Simulation summary

Calculations on an O atom (bonded to 1 In, 1 Ga and 1 Zn; 3.93 Å from the defect) at an O vacancy holding one H (charge +1; as H on metal; the missing O was bonded to 3 In and 1 Zn; nearest metals Zn at 1.8 Å, In at 2.1 Å, In at 2.4 Å, In at 2.5 Å and Ga at 3.6 Å) in amorphous InGaZnO4 with LAK on r²SCAN geometries (remark: such values missed their lab check; a learned potential made the glass) yield a ¹⁷O quadrupole coupling constant (C_Q) of 3.99 MHz.
With HSE06 on r²SCAN geometries, we obtain for an O atom (bonded to 3 Zn at 1.87 to 1.96 Å) in amorphous mixed oxide of indium, gallium and zinc in the atomic proportions 1:1:4 (defect-free, quenched sample 2) (remark: such values missed their lab check; a learned potential made the glass) a ¹⁷O quadrupole coupling constant (C_Q) of 3.35 MHz.
Calculations on an O atom (bonded to 2 Ga and 1 Zn at 1.86 to 1.96 Å) (the higher in coupling of 2 such) in amorphous Ga-Zn oxide (Ga:Zn = 1:1) (defect-free, quenched sample 1) with LAK on r²SCAN geometries (remark: such values missed their lab check; a learned potential made the glass) yield a ¹⁷O quadrupole coupling constant (C_Q) of 6.12 MHz.
Calculations on an O atom (bonded to 2 Ga and 1 Zn; 2.86 Å from the defect) at interstitial H (charge -1; as a hydroxyl; nearest metals Ga at 2.3 Å, Zn at 2.5 Å, Ga at 2.8 Å, Zn at 2.8 Å and Ga at 2.9 Å) in amorphous mixed oxide of indium, gallium and zinc in the atomic proportions 1:3:2 with LAK on r²SCAN geometries (remark: such values missed their lab check; a learned potential made the glass; metals trap two of the electrons, and in HSE06 such forms are almost never as stable as charge +1) yield a ¹⁷O quadrupole coupling constant (C_Q) of 4.58 MHz.
Calculations on an O atom (bonded to 2 In and 1 Ga at 1.82 to 2.08 Å) in amorphous mixed oxide of indium, gallium and zinc in the atomic proportions 10:1:1 (defect-free, quenched sample 2) with r2SCAN (remark: such values missed their lab check; a learned potential made the glass) yield a ¹⁷O quadrupole coupling constant (C_Q) of 4.99 MHz and an electric-field-gradient (EFG) asymmetry η of 0.29.
Calculations on an O atom (of a hydroxyl; neighbours Ga at 1.86 Å (which has 5 O), Ga at 1.95 Å (5 O); H at 0.970 Å; 0.97 Å from the defect) at interstitial H (charge +1; as a hydroxyl; nearest metals Ga at 2.3 Å, Ga at 2.3 Å, Ga at 2.8 Å, Ga at 2.8 Å and Ga at 3.2 Å) in amorphous Ga2O3 with r2SCAN (remark: such values missed their lab check; a learned potential made the glass; the sign means little, as η is near 1) yield a ¹⁷O quadrupole coupling constant (C_Q) of 6.76 MHz and an electric-field-gradient (EFG) asymmetry η of 0.85.
Calculations on an O atom (bonded to 3 Zn; to 4 Zn without the defect; 3.40 Å from the defect) at interstitial H (charge +1; as a hydroxyl; nearest metals Zn at 2.2 Å, Zn at 2.4 Å, Zn at 2.5 Å, Ga at 2.5 Å and In at 2.7 Å) in amorphous mixed oxide of indium, gallium and zinc in the atomic proportions 1:1:2 with HSE06 on r²SCAN geometries (remark: such values missed their lab check; a learned potential made the glass) yield a ¹⁷O quadrupole coupling constant (C_Q) of 3.13 MHz.